Calculated properties

Formula, Space group, System, Theory, Remark, Result
(100) surface of Si0.5Ge0.5 in the 2×1 reconstruction with one Cl at each end of every dimer, -, "etch step Cl2(g) → Cl (held as an anion, near the surface but with no covalent bond to it) + Cl (on the site's neighbour Ge and the site's own Si), with the surface's Ge-Si (the named bond) parted (the first reaction of Cl2 near the Si-Ge dimer bond of (*Ge)2(*GeCl)SiCl), near the site: one Ge that starts bonded to Cl at 2.16, Si at 2.40, Si at 2.41 and Si at 2.46 Å, 1.22 nm² cell", transition-state theory on HSE06-D3(BJ)//r2SCAN+rVV10, r2SCAN+rVV10 missed its lab check on barriers; another bond may react more easily; one random arrangement of the alloy, "log10 of the rate of crossing the barrier in s⁻¹ (from the gas at 1 Torr, per free site, 25 °C) -6.8; log10 of the rate of crossing the barrier in s⁻¹ (from the gas at 1 Torr, per free site, 250 °C) -2.9; log10 of the rate of crossing the barrier in s⁻¹ (from the gas at 1 Torr, per free site, 600 °C) -0.6; log10 of the rate constant of crossing the barrier in s⁻¹ (from the adsorbed state, 25 °C) -0.3; log10 of the rate constant of crossing the barrier in s⁻¹ (from the adsorbed state, 250 °C) 4.8"
gas-phase protolysis Ru(Me-amd)2(CO)2 + HI → Ru(Me-amd)I(CO)2 + HMe-amd, -, "HMe-amd: N,N'-dimethylacetamidine, Me-amd: N,N'-dimethylacetamidinate", r2SCAN-D4//ωB97X-D3(BJ) (ωB97X-V for some structures), the same calculation in ωB97M-V missed its lab check on transition metals' reaction enthalpies, reaction enthalpy at 298 K -8.1 kJ/mol
Nb in place of one Si atom 5.0 Å below the Ni/Si-terminated NiSi(010) surface, -, axes b < a < c, RPBE on rescaled rev-vdW-DF2 geometries, the same calculation in rev-vdW-DF2 missed its lab check on pure metals, "substitution energy (Nb taken from solid Nb, Si returned to solid Si) 1.85 eV"
Nb, Im-3m, "iridium diffusion via vacancies, on the Nb sublattice, in a pair with one Nb vacancy", PBEsol on r2SCAN geometries, the same calculation in r2SCAN missed its lab check on differences between solutes, activation energy of diffusion with equilibrium vacancies 4.57 eV; activation energy of diffusion at a fixed vacancy concentration 1.71 eV
amorphous SiO2 slab terminated with OH at an areal density of 4.1 nm⁻², -, "etch step (*O)3SiF + Cl2(g) → (*O)2SiClF + *OCl (Cl2 breaking the Si-O back bond), at the Si atom initially bonded to one F (1.59 Å) and three O (1.60, 1.63, 1.63 Å), 1.63 Å bond cleaved, 1.45 nm² surface cell", HSE06-D3(BJ)//r2SCAN+rVV10, "r2SCAN+rVV10 missed its lab check on barriers; a lower path may exist; a spin crossing wasn't calculated; its electronic state is in doubt; one patch of a glass that a learned potential made; one site of one small amorphous model; the reference surface relaxed to a lower form; the surface is metastable, as it has a lower form", activation barrier (from the adsorbed state) 3.41 eV; transition-state energy (relative to the separated reactants) 2.98 eV; reverse barrier 2.55 eV; overall barrier (largest rise from any state to a later one) 3.41 eV
gas-phase dissociation Si(NMe2)(OMe)3⁺ → Si(OMe)3 + NMe2⁺ (rearranged), -, -, ωB97M-V//ωB97X-D3(BJ), not checked against measurements, dissociation energy at 0 K 2.52 eV
grain boundary diffusion of Pb along the Σ5 (310)[001] symmetric tilt grain boundary in fcc Rh, -, -, DFT-r2SCAN, this method missed its lab check, segregation energy from its most stable site in bulk Rh (negative if bound) -1.05 eV
bare monoclinic-phase HfO2 (-111) substrate, -, "Cl atom (bonded to Ta; Cl-Ta 2.32 Å) of intact adsorbed TaCl5, adsorbed at a surface density of 0.76 × 10¹⁴ per cm²", r2SCAN+rVV10, -, height above the adsorbate-free surface's top heavy atom 4.1 Å
rutile GeO2, P4_2/mnm, "gallium at the germanium position adjacent to silicon at the germanium position, charge 0, spin 1/2, about Cs symmetry, nucleus: O with 1 Si at 1.84 Å, 1 Ge at 2.05 Å and 1 Ga at 2.08 Å, with the most spin", DFT-HSE06, -, net p spin on the atom (in its PAW sphere) 0.642 electrons
stibnite (Sb2S3), -, "barium at the antimony position, 4c Wyckoff site, 6-fold coordinated by sulfur at 2.84 Å on average, optimal growth conditions for incorporation, barium and antimony chemical potentials of -5.5 and -0.8 eV relative to the pure elements", r2SCAN+rVV10 with HSE06 band edges, not checked against measurements, formation energy with Fermi level at valence band top (charge +1) 0.60 eV; formation energy with Fermi level at valence band top (charge -1) 1.46 eV; formation energy with Fermi level in mid gap 0.55 eV
amorphous InGaO_x (In/Ga = 1/5), -, "Ga atom (bonded to 4 O; to 5 O without the defect; 2.09 Å from the defect) at an O vacancy (charge 0; the missing O was bonded to 3 Ga; nearest metals Ga at 1.4 Å, Ga at 1.7 Å, Ga at 2.1 Å, Ga at 3.1 Å and Ga at 3.6 Å)", DFT-r2SCAN, not checked against measurements; a learned potential made the glass; with the core hole its sign may differ, initial-state Ga 1s binding-energy shift (relative to its element's mean in the defect-free film) 0.46 eV; initial-state Ga 1s binding-energy shift (relative to the same atom without the defect) 0.55 eV
"Mg/Zr co-substituted GaN in the layered hexagonal phase, kept flat, with cation-site fractions of 16.7% and 16.7%, respectively", -, "-2% biaxial strain relative to the wurtzite phase's (0001) plane, one Ga32Mg8Zr8N48 SQS cell", DFT-r2SCAN, not checked against measurements, lattice constant a 3.227 Å; lattice constant c 5.192 Å
"Ca/Nb co-doped zinc-blende GaN (16.7% Ca and 8.33% Nb, as fractions of cation sites)", -, "zero external stress, random alloy modelled by one Ga36Ca8Nb4N48 SQS", DFT-r2SCAN, not checked against measurements, energy relative to the wurtzite phase 88.9 meV per formula unit
reaction Ru(C2H5)Cp(CO)2* → RuCp(CO)2* + C2H5* on Ru(10-15) precovered with 8.9 NH per nm², -, slab cell with a surface area of 1.69 nm², harmonic transition-state theory on RPBE//rev-vdW-DF2, "may be too fast, as any rise to the separated fragments isn't counted", "log10 of the reaction probability per collision from the gas (300 °C, if the layer doesn't block it) -34.4"
P21/c monoclinic phase of HfO2 with Al dopants at 12.5% of cation sites and charge-neutralizing O vacancies at 3.12% of sites, -, "-2% biaxial strain relative to the polar phase's (111) plane, lowest-energy orientation for this phase, one Hf28Al4O62 SQS cell", DFT-PBEsol, not checked against measurements; a more distorted form of the stress-free polar phase is lower, energy relative to the polar Pca21 film -58.7 meV per formula unit
Si–Si bond oxidation by H2SO5 in water at a SiH(OH)-Si edge site of the H-capped Si10 cage cluster modeling Si(100), -, "3 additional explicit solvent waters, etchant standard state 1 mol/L, etchant pieces together from the start, non-lowest alternative, single-step oxidation", ωB97M-V/SMD//B3LYP-D4, this method missed its lab check, Gibbs energy barrier at 25 °C (largest rise from the reactants or any minimum reached first) 105.4 kJ/mol
gas-phase reaction Mo(CO)5(PH3) → Mo(CO)5 + PH3, -, -, a collision-limit estimate on ωB97M-V//PBE0-D3(BJ), not checked against measurements, log10 of an upper bound on the high-pressure rate constant in s⁻¹ (200 °C) 2.4; log10 of an upper bound on the high-pressure rate constant in s⁻¹ (300 °C) 5.0; log10 of an upper bound on the high-pressure rate constant in s⁻¹ (400 °C) 6.9
gas-phase reaction RhF6 + HCl → RhClF5 + HF, -, -, ωB97X-D3(BJ), -, "transition-state entropy at 298 K and 1 bar (relative to the separated reactants, quartet path, step 2 of 2) -98.4 J/(mol K); zero-point contribution to the transition-state enthalpy (relative to the separated reactants, quartet path, step 2 of 2) 7.1 kJ/mol"
"transfer of one hydrogen atom from SiH4* to the surface, leaving SiH3*, on Mo(110) initially covered with 2.3 Cp rings/nm²", -, slab cell with a surface area of 1.75 nm², rev-vdW-DF2, -, Si-H distance in the transition state (breaking bond) 1.92 Å; magnitude of the transition state's imaginary frequency (rigid slab) 285 cm-1; net Bader charge on the adsorbate in the transition state -0.77 e; zero-point correction to the forward barrier -0.03 eV
"4H-SiC(0001), with one H on each top Si atom", -, "reaction Si-H* + ZnEt2 → Si-ZnEt* + C2H6 (ligand exchange on a hydrogen-ended surface), 0.98 nm² cell", r2SCAN+rVV10, on the hexagonally stacked one of this polytype's two terraces; charges from the smooth valence density, Bader charge of the reacting Si atom at the transition state 2.04 e; Bader charge of the reacting H atom at the transition state -0.12 e; Bader charge of the reacting Zn atom at the transition state 0.74 e; Bader charge of the reacting C atom at the transition state -0.18 e
AlH2(N(CH3)2) on the Al-terminated Ni2Al3(10-11) surface, -, -, rev-vdW-DF2, -, zero-point energy change on adsorption 0.04 eV; work function change on adsorption (one adsorbate per 1.21 nm²) -0.04 eV; highest harmonic wavenumber of the adsorbate 2980 cm-1
clean (110) facet of RuO2, -, "ordered monolayer of the amine C6H7N (R-NH2 → RNH2*, R = phenyl), 3.4 molecules/nm², 2 per cell", BEEF-vdW on rev-vdW-DF2 geometries, "this kind of calculation missed its lab check; r2SCAN+rVV10's magnetism here may be an artefact; such changes were mostly too negative; without spin, though the layer may be magnetic", change in work function on coating -1.72 eV
Si2CN4, Aea2, "lithium at the carbon position, μ_Li = -1.95 eV and μ_C = 0 eV, referenced to the elements", r2SCAN with HSE06 band edges, the host itself is unstable; the chemical potentials are unsure; not converged with the cell's size; an unsure finite-size correction; not checked against measurements, formation energy with Fermi level at valence band top (charge +3) -0.83 eV; formation energy with Fermi level at valence band top (charge -3) 16.25 eV
bare Al(111) slab, -, "N atom (bonded to 2 C and Zr) of intact adsorbed ZrCp(NMe2)3, adsorbed at a surface density of 0.91 × 10¹⁴ per cm²", PBEsol ΔSCF on r2SCAN+rVV10 geometries, "not checked against measurements; partly dissociated, with a bond stretched by over 18%; the hole is probably overscreened in this small cell; a charge-transfer final state, so the main line may lie higher", "core-level N 1s binding-energy shift (relative to N bonded to 2 C and Zr in gaseous ZrCp(NMe2)3, a mean over 3 such atoms, after adding the adsorbate-free surface's work function) -0.42 eV"
a bilayer of H-WSTe (S-W-Te from the bottom) in AbA CbC stacking, -, "sites lettered from the bottom, anions in capitals", DFT (LDA), not checked against measurements, calculated band gap 0.23 eV
Si2N2O, Cmc21, "Cu migration by the interstitial mechanism, path: the lowest for long-range travel along one line, charge 0", DFT-PBEsol, the supercell may bias an open shell's anisotropy; not checked against measurements, slope of the migration barrier with tensile biaxial strain in the (001) plane -38 meV/%; slope of the migration barrier with tensile strain under uniaxial stress along [100] -13 meV/%
"fluorinated bixbyite Y2O3(111), with 3.1 F per nm²", -, "reaction Y* + 3 F* + 3 SiI4(g) → Y vacancy + YI3(g) + 3 SiFI3(g) at a top Y atom (originally bonded to 3 O and 3 F), 1.94 nm² cell", HSE06-D3(BJ)//r2SCAN+rVV10, r2SCAN+rVV10 missed its lab check on which materials etch, overall reaction energy per atom removed 7.39 eV
"La2O3 (0001) (hexagonal, hydroxylated, 10.0 OH/nm²)", -, "reaction O-H* + InMe3 → O-InMe2* + CH4 (first ligand exchange), in-plane supercell area 1.20 nm²", ωB97M-V//r2SCAN+rVV10, not checked against measurements; other bonds change too, "reaction energy (from the separated reactants to the separated products) -1.87 eV; reaction energy (from the separated reactants to the adsorbed products, before desorption) -2.09 eV; desorption energy of the gaseous product 0.23 eV"
dimerized Ge(100)-(2×1) slab with one Ge–SH and one Ge–H bond per dimer (all Ge–SH on the same side of the row), -, "band of the Ge-H stretch of GeH bonded to three Ge (4 modes per cell) at the reacting site after the step S-H* + HfCl4 → S-HfCl3* + HCl, 1.3 nm² per periodic cell", DFT-PBEsol, "not checked against measurements; the product may have lower forms; rough, from few k-points", "infrared intensity (per cell, summed over both in-plane directions) 120 km/mol"
"amorphous mixed oxide of indium, gallium and zinc in the atomic proportions 3:2:1", -, "In atom (bonded to 6 O; 3.37 Å from the defect) at an O vacancy with one H 2.0 Å away (charge -1; as H on metal; the missing O was bonded to 3 In and 1 Ga; the metals nearest to the vacant site are Ga at 1.8 Å, In at 1.8 Å, In at 2.2 Å, In at 2.4 Å and Ga at 3.8 Å)", DFT-r2SCAN, "such values missed their lab check, which had only other elements; a learned potential made the glass; it may ionize in a larger cell; metals trap two of the electrons, and in HSE06 such forms are almost never as stable as charge +1; the sign means little, as η is near 1", quadrupole coupling C_Q of ¹¹⁵In -135 MHz; field-gradient asymmetry η 0.91
wurtzite ZnO, P63mc, "S on O's site next to a vacancy of Zn, charge -1, spin 1/2, about Cs symmetry, nucleus: Zn with 3 O at 1.94 to 1.96 Å and 1 S at 2.31 Å, 2.31 Å from the atom with the most spin", r2SCAN on HSE06 geometries, this charge is never the stable one; the isotropic part lacks core polarization, isotropic ⁶⁷Zn hyperfine coupling a -8.38 MHz; axial ⁶⁷Zn hyperfine coupling b (A∥ = a + 2b) 2.07 MHz
cubic Sc2O3, -, "potassium at the scandium position, lattice site of multiplicity 8 and Wyckoff letter a, bonded to 6 O, bond lengths averaging 2.12 Å", DD-RSH-CAM, a charge may not be stable; the host's gap may be too wide, transition level above valence band (+2/+1) 1.44 eV; transition level below conduction band (+2/+1) 5.84 eV; transition level above valence band (+1/0) 1.66 eV; transition level below conduction band (+1/0) 5.62 eV; transition level above valence band (0/-1) 2.00 eV; transition level below conduction band (0/-1) 5.28 eV